First-principles data

gas-phase reaction GaH2(hmds) → GaH + SiMe3(NHSiMe3), hmds: bis(trimethylsilyl)amido by r2SCAN-D4//PBE0-D3(BJ) (remark: not checked against measurements) → ΔrH(298 K) 127.9 kJ/mol